DFT-r2SCAN gives delafossite CuFeO2 (R-3m) a D_calc of 5.55 g cm⁻³, an energy relative to the most stable decomposition products of 29 meV per atom and a cohesive energy (E_coh) of 4.78 eV per atom. Measurements on it find a density of 5.41 g/cm³ (delafossite).
DFT-PBE predicts that cesium sodium selenide (CsNaSe) (P2_13) has a D_calc of 3.30 g cm⁻³, an energy relative to the most stable decomposition products of 54 meV per atom and a cohesive energy (E_coh) of 2.53 eV per atom.
r2SCAN+rVV10 predicts that K3PdP2I (Cmmm) has a D_calc of 3.28 g cm⁻³, an energy relative to the most stable decomposition products of 48 meV per atom and a cohesive energy (E_coh) of 3.13 eV per atom.
DFT-r2SCAN predicts that rubidium mercury oxide (Rb2Hg3O4) (Ibam) has a D_calc of 7.95 g cm⁻³, an energy relative to the most stable decomposition products of 40 meV per atom and a cohesive energy (E_coh) of 2.36 eV per atom.
r2SCAN+rVV10 predicts that lithium aluminum sulfide (Li3AlS3) (C222_1) has a D_calc of 1.93 g cm⁻³, an energy relative to the most stable decomposition products of 53 meV per atom and a cohesive energy (E_coh) of 3.98 eV per atom.
DFT-r2SCAN gives the Au-Ga compound Au3Ga (Pmmn) a D_calc of 15.82 g cm⁻³, an energy relative to the most stable decomposition products of 64 meV per atom, a cohesive energy (E_coh) of 3.33 eV per atom and a DOS(E_F) of 0.29 per eV per atom.
DFT-PBE predicts that YbMg2Sb2 (P-3m1) has a D_calc of 5.46 g cm⁻³, an energy relative to the most stable decomposition products of -84 meV per atom, a cohesive energy (E_coh) of 2.70 eV per atom and a DOS(E_F) of 0.26 per eV per atom.
r2SCAN+D4 predicts that GeF4 (I-43m) has a D_calc of 3.28 g cm⁻³. When it is measured, the density is 3.148 g/cm³ (solid).